crystal; symmetry; functional; formation energy [eV atom⁻¹]
HgSiN2; Pna21; hybrid DFT (HSE06); -0.24
Sr3SmRhO6 (strontium samarium rhodium oxide); R-3c; DFT (r2SCAN); -2.77
SrZnAsF; P4/nmm; DFT (r2SCAN); -2.12
BaPd3Cu2; P6/mmm; DFT (r2SCAN); -0.38
Sr3Ru4Ge4 (strontium ruthenium germanide); I-43m; DFT (r2SCAN); -0.51
PbAlO(BO3); Pnma; hybrid DFT (HSE06); -2.39
DyNbO4; I41/a; DFT (r2SCAN); -3.48
ZnInAsTe; Cc; HSE06+D3; -0.37
HfTaRe; Imma; DFT (r2SCAN); -0.40
La2Au5Ge3 (lanthanum gold germanide); P4mm; DFT (r2SCAN); -0.63
Tb3GaTe2 (terbium gallium telluride); Immm; r²SCAN+rVV10; -1.35
Mg18Hg17GaS36 (magnesium mercury gallium sulfide); C2; r²SCANh; -0.96